Task: estimate the DFT-r2SCAN result for an Al dangling bond (backed by three N) with added Cl near the interface of Si3N4 on the polar faces of Al0.25Ga0.75N (0.7 Å into the Al0.25Ga0.75N from interface 1, the metal face, (0001), of Al0.25Ga0.75N against Si3N4) (remark: one site in one model; the site was built around H, so may be tight; a lower structure may be missing; not checked against measurements).
Answer: chlorine binding energy (positive when bound, relative to the free atom) for a charge-conserving reaction at q = 0 3.60 eV, Cl binding energy Eb (free-atom reference, EF at the Al₀.₂₅Ga₀.₇₅N VBM, positive = bound) 1.07 eV, Eb vs. free Cl atom (EF = Ev + Eg/2 in Al₀.₂₅Ga₀.₇₅N, > 0 if bound) 2.52 eV and Eb vs. free Cl atom (EF = Ec of Al₀.₂₅Ga₀.₇₅N, > 0 if bound) 3.60 eV